First-principles data

With PBEsol+DMFT, we obtain for a film, in (111) orientation, of NbW (ca. 7 Å thick) a max. long-lived d moment (PM state) of 0.209 Bohr magnetons, a largest instantaneous d-shell magnetic moment of 1.796 Bohr magnetons and a quasiparticle mass renormalization of 1.090.
Calculations on tetragonal CaScSb (space group I4/mmm) with optB86b-vdW yield a N(E) within ~0.4 eV of E_F of 1.018 states/eV per atom.
Calculations on the (001) surface of RuInO4 (space group P2/c) (7.8 Å film) with HSE (remark: not the ground state) yield an electron affinity (EA) of 4.91 eV.
With GGA-PBEsol, we obtain for orthorhombic perovskite sodium iron trifluoride a heat of formation of -2.19 eV atom⁻¹.
With optB88-vdW, we obtain for a (110) slab of tetragonal Mg₃Ir₂Ag (space group P4/mmm) (film thickness 11.2 Å) (remark: doubtful) a N(E) within ~0.2 eV of E_F of 0.436 states/eV per atom.
Calculations on orthorhombic ordered Ta₀.₅Nb₀.₅Pd₂ (space group Cmmm) with HSE yield a theoretical VBM–CBM gap of 0.00 eV.
Calculations on a neutral Ti-on-Al antisite in TiNiAl2 (space group P4/mmm) (32-atom cell) with r²SCAN yield a N(E) within ~0.4 eV of E_F of 0.566 states/eV per atom.
With HSEsol, we obtain for a (010) slab of triclinic CsLiCdO₂ (space group P1̄) (film thickness 16.9 Å) a theoretical min. direct gap of 2.612 eV.